DFT results

DFT (r2SCAN) predicts that BaPbHf2O6 (space group P4/mmm) has an atomic volume of 14.3 Å³ per atom.